Calculated properties

We ran r²SCAN ΔSCF on a Zn atom (neighbours O at 1.90, 1.91 and 2.12 Å; H at 1.63 Å; nearest metal Ga at 3.00 Å; 1.63 Å from the defect) at an O vacancy holding two H (charge 0; as two H on metals; the missing O was bonded to 2 Ga and 1 Zn; nearest metals Ga at 1.7 Å, Ga at 1.9 Å, Zn at 2.0 Å, Zn at 3.8 Å and In at 3.9 Å) in InGaZnO$_{4}$ with an amorphous structure (remark: not checked against measurements; a learned potential made the glass) and found that its Zn 2p core-level binding energy shift relative to the Zn average in the defect-free film is 0.42 eV.